Relaxed structures from a DFT study of these cases:
- interstitial Ar in Ta2N (P-31m)
- a neutral N vacancy in Ta2N (P-31m); the lowest of the inequivalent N sites
- Ar trapped at a vacancy of N in Ta2N (P-31m); the lowest of the inequivalent N sites
- a neutral Ta vacancy in Ta2N (P-31m)
- Ar trapped at a vacancy of Ta in Ta2N (P-31m)
- Ar migration by the interstitial mechanism in Ta2N (P-31m)

They can include metastable forms, forms that only their symmetry keeps from distorting, and reference structures, such as a clean host or a free molecule. Many lattices were held, and may come from another functional. Learned potentials proposed many of the starting structures, and made any amorphous part.

A supercell (1 Ar, 36 N and 72 Ta atoms), relaxed in r2SCAN:
109
Lattice="-5.2978 9.176 4.9367 5.2978 9.176 -4.9367 -10.5956 0 -4.9367" pbc="T T T"
Ta -6.181 7.649 -8.671
Ta -3.536 9.176 -8.672
Ta -6.177 10.695 -8.605
N -5.308 6.111 -7.405
N -2.641 7.652 -7.405
N -7.933 10.751 -7.367
N -5.347 12.245 -7.368
Ta -7.374 12.769 -6.628
Ta -7.085 6.077 -6.177
Ta -4.388 7.597 -6.16
Ta -7.056 9.06 -6.181
Ta -1.722 9.172 -6.177
Ta -4.319 10.637 -6.182
N -5.264 9.112 -5.003
N -7.952 4.571 -4.938
N -10.579 9.186 -4.937
N 0.015 9.171 -4.937
Ar -6.615 11.471 -4.941
N -7.984 13.825 -4.87
N -2.668 13.753 -4.937
Ta -11.447 4.641 -3.811
Ta -6.194 7.522 -3.76
Ta -3.42 9.123 -3.76
Ta 1.701 12.232 -3.811
Ta -6.188 1.531 -3.715
Ta -8.845 3.056 -3.718
Ta -3.529 3.053 -3.725
Ta -6.181 4.559 -3.732
Ta -0.881 4.581 -3.725
Ta -8.827 6.105 -3.717
Ta -3.517 6.088 -3.7
Ta 1.766 6.124 -3.714
Ta -0.86 7.631 -3.732
Ta -11.475 7.662 -3.72
Ta -8.83 9.19 -3.692
Ta 1.774 9.187 -3.718
Ta -11.494 10.706 -3.737
Ta -0.876 10.695 -3.717
Ta -3.545 12.242 -3.691
Ta -8.925 12.3 -3.693
Ta -11.524 13.767 -3.696
Ta -0.901 13.767 -3.72
Ta -6.192 13.88 -3.692
Ta -8.859 15.341 -3.713
Ta -3.527 15.306 -3.737
Ta -6.162 16.862 -3.696
Ta -5.874 10.171 -3.245
N -7.923 1.522 -2.486
N -2.646 1.531 -2.468
N -5.299 3.057 -2.471
N -0.006 3.055 -2.468
N -10.601 6.14 -2.48
N -5.301 6.105 -2.458
N 0 6.116 -2.471
N -7.944 7.623 -2.457
N -2.64 7.641 -2.458
N 2.641 7.623 -2.484
N -7.9 10.695 -2.507
N -2.632 10.69 -2.457
N -10.621 12.24 -2.452
N -5.313 12.188 -2.505
N -0.02 12.249 -2.479
N -5.292 15.318 -2.451
N -2.652 16.823 -2.466
Ta -7.071 12.243 -1.268
Ta -4.414 1.516 -1.233
Ta -7.051 3.057 -1.2
Ta -1.769 3.062 -1.239
Ta -9.714 4.573 -1.245
Ta -4.425 4.594 -1.243
Ta 0.891 4.579 -1.233
Ta -7.07 6.101 -1.216
Ta -1.769 6.128 -1.243
Ta -12.351 6.242 -1.177
Ta 0.875 7.633 -1.199
Ta -9.718 7.658 -1.22
Ta -4.434 7.677 -1.216
Ta -12.363 9.204 -1.205
Ta -1.751 9.172 -1.217
Ta -9.7 10.707 -1.219
Ta 0.895 10.699 -1.245
Ta -12.356 12.232 -1.223
Ta -1.776 12.244 -1.22
Ta -9.71 13.763 -1.202
Ta -4.425 13.752 -1.218
Ta 0.768 13.816 -1.177
Ta -7.066 15.29 -1.202
Ta -1.792 15.307 -1.205
Ta -4.417 16.816 -1.222
Ta -7.098 9.121 -1.126
Ta -4.353 10.706 -1.125
N -2.657 4.598 -0.062
N -0.007 0.01 0.002
N -10.592 9.192 0.001
N -7.942 13.753 -0.002
N -2.667 13.768 0.001
N -5.293 9.165 0.063
Ta -3.516 6.087 1.215
Ta -6.181 7.635 1.243
Ta -8.841 9.184 1.233
Ta -3.525 9.169 1.243
Ta -6.18 10.701 1.239
Ta -3.535 12.247 1.233
N -5.31 6.121 2.458
N -2.649 7.657 2.458
N -2.65 10.706 2.471
Ta -4.433 7.674 3.7
Ta -7.068 9.182 3.725
Ta -4.42 10.71 3.725

A supercell (1 Ar, 36 N and 72 Ta atoms), relaxed in r2SCAN:
109
Lattice="-5.2978 9.176 4.9367 5.2978 9.176 -4.9367 -10.5956 0 -4.9367" pbc="T T T"
Ta -6.306 7.429 -8.932
Ta -3.284 9.175 -8.929
Ta -6.308 10.924 -8.93
N -5.298 6.2 -7.404
N -7.876 7.688 -7.405
N -2.721 7.688 -7.403
Ar -5.302 9.178 -7.408
N -7.876 10.665 -7.403
N -2.721 10.665 -7.405
N -5.299 12.152 -7.404
Ta -7.068 6.112 -6.204
Ta -1.76 9.177 -6.203
Ta -7.068 12.242 -6.203
Ta -4.292 7.432 -5.878
Ta -7.315 9.175 -5.877
Ta -4.291 10.92 -5.88
N -7.947 4.589 -4.936
N -2.643 4.577 -4.923
N -0.001 9.177 -4.935
N -7.947 13.765 -4.936
N -5.299 9.175 -4.819
Ta -6.155 1.537 -3.717
Ta -8.827 3.066 -3.668
Ta -3.548 3.053 -3.728
Ta -11.486 4.616 -3.717
Ta -6.176 4.605 -3.736
Ta -0.87 4.599 -3.727
Ta -8.819 6.131 -3.736
Ta -3.508 6.076 -3.672
Ta 1.745 6.098 -3.717
Ta -11.477 7.63 -3.727
Ta -0.901 7.651 -3.736
Ta -8.879 9.177 -3.672
Ta 1.758 9.177 -3.668
Ta -11.478 10.723 -3.727
Ta -0.901 10.703 -3.736
Ta -8.819 12.222 -3.736
Ta -3.508 12.277 -3.672
Ta 1.745 12.255 -3.717
Ta -11.486 13.737 -3.717
Ta -6.176 13.748 -3.736
Ta -0.87 13.755 -3.727
Ta -8.826 15.288 -3.667
Ta -3.548 15.301 -3.727
Ta -6.154 16.816 -3.717
Ta -6.181 7.649 -3.626
Ta -3.535 9.177 -3.627
Ta -6.181 10.704 -3.627
N -5.285 3.067 -2.467
N -10.596 6.134 -2.467
N -0.015 6.11 -2.467
N -10.596 12.219 -2.467
N -0.015 12.243 -2.467
N -5.285 15.286 -2.467
N -5.3 6.099 -2.441
N -7.963 7.636 -2.44
N -2.633 7.639 -2.441
N -7.963 10.717 -2.441
N -2.633 10.714 -2.44
N -5.3 12.254 -2.441
Ta -1.791 3.102 -1.263
Ta -12.313 9.177 -1.262
Ta -1.792 15.251 -1.263
Ta -4.398 1.527 -1.199
Ta -7.045 3.079 -1.218
Ta -9.706 4.615 -1.218
Ta -4.429 4.579 -1.207
Ta 0.876 4.572 -1.199
Ta -12.374 6.131 -1.198
Ta -7.061 6.123 -1.195
Ta -1.751 6.125 -1.207
Ta -9.715 7.63 -1.207
Ta -4.411 7.639 -1.198
Ta 0.855 7.64 -1.218
Ta -7.074 9.177 -1.198
Ta -1.773 9.177 -1.195
Ta -9.715 10.723 -1.207
Ta -4.411 10.714 -1.199
Ta 0.855 10.713 -1.217
Ta -12.374 12.222 -1.199
Ta -7.061 12.23 -1.195
Ta -1.752 12.228 -1.207
Ta -9.706 13.738 -1.218
Ta -4.429 13.774 -1.207
Ta 0.876 13.781 -1.199
Ta -7.044 15.274 -1.217
Ta -4.398 16.827 -1.198
N -7.941 4.601 0.014
N -2.656 4.601 -0.012
N -10.582 9.177 -0.012
N -5.299 9.177 0.001
N -0.014 9.177 0.014
N -2.656 13.753 -0.011
Ta -3.536 6.123 1.197
Ta -6.187 7.639 1.201
Ta -8.824 9.177 1.197
Ta -3.523 9.177 1.201
Ta -6.187 10.715 1.201
Ta -3.536 12.23 1.197
N -5.297 6.099 2.443
N -7.965 7.639 2.443
N -2.634 7.637 2.443
N -7.965 10.714 2.443
N -2.634 10.717 2.443
N -5.297 12.254 2.443
Ta -4.417 7.649 3.628
Ta -7.063 9.177 3.629
Ta -4.417 10.704 3.63
N -5.3 9.176 4.819

A supercell (1 Ar, 35 N and 72 Ta atoms), relaxed in r2SCAN:
108
Lattice="-5.2978 9.176 4.9367 5.2978 9.176 -4.9367 -10.5956 0 -4.9367" pbc="T T T"
Ta -6.17 7.666 -8.65
Ta -3.555 9.175 -8.65
Ta -6.17 10.685 -8.649
N -5.288 6.121 -7.403
N -2.658 7.64 -7.403
Ta -7.049 6.143 -6.159
Ta -1.798 9.175 -6.158
Ta -7.048 12.207 -6.158
Ta -4.408 7.633 -6.138
Ta -7.079 9.175 -6.138
Ta -4.408 10.718 -6.139
Ta -9.491 1.915 -5.907
Ta 3.077 9.178 -5.902
Ta -9.485 16.432 -5.902
N -7.915 4.643 -4.924
N -2.652 4.591 -4.939
N -10.592 9.175 -4.938
N -5.298 9.175 -4.943
N -0.066 9.175 -4.923
N -7.914 13.707 -4.923
N -2.652 13.76 -4.939
Ta -6.211 1.534 -3.742
Ta -8.788 3.13 -3.663
Ta -3.554 3.078 -3.712
Ta -11.459 4.564 -3.742
Ta -6.16 4.604 -3.725
Ta -0.889 4.616 -3.713
Ta -8.826 6.144 -3.725
Ta -3.541 6.132 -3.744
Ta 1.776 6.146 -3.742
Ta -11.452 7.638 -3.712
Ta -6.181 7.646 -3.727
Ta -0.91 7.636 -3.724
Ta -8.813 9.175 -3.744
Ta -3.533 9.175 -3.726
Ta 1.679 9.175 -3.66
Ta -11.452 10.714 -3.712
Ta -6.181 10.704 -3.727
Ta -0.909 10.716 -3.724
Ta -8.826 12.206 -3.725
Ta -3.541 12.219 -3.744
Ta 1.776 12.205 -3.742
Ta -6.159 13.746 -3.725
Ta -0.89 13.736 -3.712
Ta -11.459 13.787 -3.742
Ta -8.787 15.219 -3.66
Ta -3.553 15.273 -3.712
Ta -6.212 16.816 -3.741
N -7.956 1.535 -2.467
N -10.586 3.053 -2.467
N -5.319 3.079 -2.484
N -10.568 6.109 -2.484
N -5.294 6.114 -2.475
N -0.008 6.144 -2.483
N -7.951 7.649 -2.476
N -2.65 7.641 -2.475
N 2.647 7.657 -2.466
N -7.951 10.702 -2.475
N -2.65 10.71 -2.475
N 2.647 10.694 -2.466
N -10.568 12.241 -2.483
N -5.293 12.237 -2.476
N -0.008 12.206 -2.483
N -5.318 15.272 -2.483
Ta -1.775 3.073 -1.27
Ta -4.417 7.649 -1.277
Ta -12.345 9.175 -1.269
Ta -7.061 9.175 -1.277
Ta -4.417 10.703 -1.277
Ta -1.774 15.28 -1.268
Ta -4.487 1.545 -1.212
Ta -7.056 3.062 -1.216
Ta -9.713 4.596 -1.216
Ta -4.422 4.604 -1.206
Ta 0.904 4.656 -1.212
Ta -12.312 6.063 -1.212
Ta -7.074 6.1 -1.228
Ta -1.777 6.131 -1.206
Ta -9.695 7.648 -1.206
Ta 0.875 7.641 -1.215
Ta -1.747 9.176 -1.227
Ta -9.695 10.703 -1.206
Ta 0.875 10.71 -1.215
Ta -1.777 12.22 -1.206
Ta -12.313 12.287 -1.212
Ta -7.074 12.251 -1.228
Ta -4.422 13.747 -1.206
Ta 0.905 13.694 -1.211
Ta -9.714 13.755 -1.215
Ta -7.056 15.289 -1.215
Ta -4.487 16.807 -1.211
N -2.644 4.577 -0.003
N -10.607 9.175 -0.003
N -5.298 9.176 -0.032
N -2.643 13.774 -0.004
Ta -6.264 7.505 1.012
Ta -3.371 9.178 1.014
Ta -6.262 10.847 1.012
Ta -3.522 6.098 1.248
Ta -8.852 9.175 1.248
Ta -3.521 12.254 1.248
N -5.31 6.165 2.453
N -7.901 7.659 2.453
N -2.684 7.68 2.451
N -7.902 10.693 2.451
N -2.682 10.672 2.452
N -5.31 12.189 2.452
Ar -5.305 9.167 2.895

A supercell (1 Ar, 35 N and 72 Ta atoms), relaxed in r2SCAN:
108
Lattice="-5.2978 9.176 4.9367 5.2978 9.176 -4.9367 -10.5956 0 -4.9367" pbc="T T T"
Ta -3.51 9.151 -8.688
Ta -6.187 10.686 -8.655
Ta -6.187 7.705 -8.499
N -2.644 7.644 -7.397
N -7.941 10.693 -7.4
N -5.291 12.208 -7.419
N -5.293 6.112 -7.335
Ta -1.76 9.167 -6.169
Ta -4.403 10.687 -6.168
Ta -7.052 12.213 -6.16
Ta -7.077 6.135 -6.107
Ta -4.392 7.64 -6.126
Ta -7.07 9.178 -6.126
N -7.939 4.597 -4.907
N -2.642 4.588 -4.925
N -10.59 9.187 -4.933
N -5.295 9.171 -4.937
N 0.001 9.165 -4.949
N -7.956 13.748 -4.942
N -10.583 18.306 -4.937
Ta -11.399 7.576 -3.757
Ta -3.556 12.231 -3.767
Ta -11.424 13.849 -3.759
Ta -3.571 15.285 -3.763
Ta -6.167 1.522 -3.717
Ta -8.82 3.038 -3.731
Ta -3.52 3.056 -3.713
Ta -11.479 4.578 -3.722
Ta -6.162 4.582 -3.704
Ta -0.885 4.599 -3.714
Ta -8.794 6.098 -3.677
Ta -3.523 6.111 -3.705
Ta 1.762 6.149 -3.731
Ta -6.162 7.64 -3.706
Ta -0.878 7.636 -3.731
Ta -8.808 9.172 -3.714
Ta -3.518 9.155 -3.747
Ta 1.761 9.17 -3.721
Ta -6.188 10.705 -3.747
Ta -0.889 10.688 -3.746
Ta -11.395 10.758 -3.717
Ta -8.809 12.238 -3.711
Ta 1.769 12.194 -3.725
Ta -0.93 13.692 -3.727
Ta -6.18 13.774 -3.739
Ta -8.809 15.251 -3.654
Ta -6.189 16.828 -3.728
N -7.944 1.511 -2.487
N -5.287 3.05 -2.468
N -0.005 3.08 -2.453
N -10.574 6.102 -2.469
N -5.284 6.119 -2.451
N 0.001 6.118 -2.463
N -7.924 7.649 -2.455
N -2.647 7.638 -2.477
N -7.936 10.702 -2.475
N -2.645 10.699 -2.537
N -0.038 12.187 -2.475
N -10.576 12.286 -2.463
N -5.324 12.276 -2.512
N -0.069 15.219 -2.548
N -5.301 15.286 -2.474
N -2.674 16.811 -2.486
N 2.596 7.644 -2.424
N -13.219 10.796 -2.391
Ta -4.47 10.678 -1.37
Ta -9.681 4.561 -1.261
Ta -1.723 9.174 -1.282
Ta -1.892 15.188 -1.317
Ta -4.409 1.516 -1.224
Ta -7.052 3.041 -1.234
Ta -1.763 3.042 -1.222
Ta -4.404 4.575 -1.219
Ta 0.868 4.62 -1.176
Ta -12.264 6.078 -1.181
Ta -7.044 6.114 -1.207
Ta -1.777 6.116 -1.211
Ta -9.707 7.647 -1.216
Ta -4.386 7.634 -1.187
Ta 0.871 7.636 -1.198
Ta -7.053 9.186 -1.22
Ta -12.255 9.322 -1.205
Ta -9.677 10.72 -1.213
Ta 0.887 10.68 -1.227
Ta -1.813 12.14 -1.178
Ta -7.063 12.236 -1.216
Ta -12.326 12.308 -1.213
Ta -4.448 13.745 -1.206
Ta 0.877 13.661 -1.222
Ta -9.703 13.773 -1.191
Ta -7.054 15.289 -1.207
Ta -4.429 16.814 -1.223
Ta 0.454 16.361 -0.817
N -7.954 4.571 -0.03
N -2.637 4.554 -0.014
N -10.561 9.179 0.015
N -5.257 9.184 -0.003
N -2.653 13.762 0
Ta -3.347 9.756 0.82
Ta -3.605 5.957 1.205
Ta -6.227 7.609 1.158
Ta -8.817 9.177 1.221
Ta -6.155 10.707 1.214
Ta -3.507 12.386 1.315
Ar -3.491 8.136 2.49
N -7.923 10.688 2.468
Ta -7.056 9.146 3.723
Ta -4.408 10.762 3.778

A supercell (1 Ar, 36 N and 71 Ta atoms), relaxed in r2SCAN:
108
Lattice="-5.2978 9.176 4.9367 5.2978 9.176 -4.9367 -10.5956 0 -4.9367" pbc="T T T"
N -5.36 9.284 -9.782
Ta -6.223 7.702 -8.655
Ta -3.559 9.24 -8.654
Ta -6.219 10.771 -8.621
N -5.306 6.129 -7.409
N -2.655 7.659 -7.409
Ta -7.053 6.119 -6.161
Ta -4.418 7.652 -6.151
Ta -1.772 9.168 -6.161
Ta -7.061 9.186 -6.148
Ta -4.424 10.708 -6.148
Ta -7.074 12.253 -6.148
Ar -9.48 16.424 -5.578
N -7.977 13.817 -5.017
N -7.946 4.595 -4.946
N -2.644 4.58 -4.928
N -10.579 9.179 -4.947
N -5.301 9.181 -4.933
N -0.007 9.179 -4.946
N -2.66 13.752 -4.947
Ta -11.42 7.63 -3.763
Ta -0.898 13.705 -3.763
Ta -6.168 1.536 -3.732
Ta -3.529 3.049 -3.716
Ta -8.829 3.068 -3.719
Ta -11.478 4.596 -3.736
Ta -6.185 4.593 -3.72
Ta -0.875 4.581 -3.715
Ta -8.814 6.116 -3.715
Ta -3.532 6.117 -3.729
Ta 1.754 6.109 -3.732
Ta -6.179 7.651 -3.718
Ta -0.885 7.653 -3.72
Ta -8.815 9.18 -3.726
Ta -3.536 9.177 -3.718
Ta 1.758 9.18 -3.719
Ta -11.48 10.709 -3.723
Ta -6.184 10.71 -3.716
Ta -0.889 10.691 -3.715
Ta -8.841 12.216 -3.74
Ta -3.542 12.224 -3.726
Ta 1.759 12.239 -3.736
Ta -11.484 13.783 -3.73
Ta -6.159 13.765 -3.74
Ta -3.534 15.296 -3.723
Ta -6.194 16.837 -3.73
Ta -8.708 15.082 -3.492
N -7.956 1.53 -2.472
N -2.645 1.525 -2.463
N -10.599 3.083 -2.454
N -5.296 3.064 -2.47
N 0.002 3.053 -2.463
N -10.565 6.115 -2.48
N -5.298 6.117 -2.476
N -0.006 6.119 -2.47
N -2.649 7.647 -2.476
N -13.139 7.657 -2.533
N -7.934 7.65 -2.469
N 2.654 7.655 -2.472
N -7.939 10.708 -2.465
N -2.658 10.697 -2.469
N 2.63 10.721 -2.454
N -10.596 12.235 -2.473
N -5.304 12.229 -2.465
N -0.013 12.208 -2.479
N -0.062 15.207 -2.532
N -5.297 15.294 -2.473
Ta -12.294 6.146 -1.268
Ta -12.302 9.178 -1.268
Ta 0.825 13.721 -1.268
Ta -1.797 15.243 -1.268
Ta -4.414 1.531 -1.214
Ta -7.074 3.05 -1.241
Ta -1.768 3.062 -1.224
Ta -9.697 4.584 -1.227
Ta -4.425 4.596 -1.209
Ta 0.881 4.588 -1.214
Ta -7.058 6.114 -1.214
Ta -1.768 6.13 -1.209
Ta -4.414 7.646 -1.232
Ta -9.676 7.653 -1.207
Ta 0.896 7.652 -1.241
Ta -7.052 9.172 -1.211
Ta -1.766 9.169 -1.214
Ta -9.706 10.701 -1.225
Ta -4.417 10.694 -1.211
Ta 0.879 10.69 -1.227
Ta -12.356 12.234 -1.216
Ta -7.058 12.225 -1.207
Ta -1.789 12.207 -1.207
Ta -9.703 13.746 -1.211
Ta -4.414 13.757 -1.225
Ta -7.052 15.276 -1.211
Ta -4.417 16.818 -1.216
N -2.657 4.602 -0.005
N -10.578 9.182 0.01
N -5.285 9.155 0.006
N -2.662 13.752 0.01
Ta -6.162 7.581 1.207
Ta -3.484 9.127 1.207
Ta -8.817 9.17 1.229
Ta -6.161 10.671 1.236
Ta -3.533 12.221 1.229
Ta -3.528 6.112 1.277
N -7.934 7.653 2.474
N -2.66 10.697 2.474
Ta -7.053 9.173 3.751
Ta -4.417 10.694 3.751
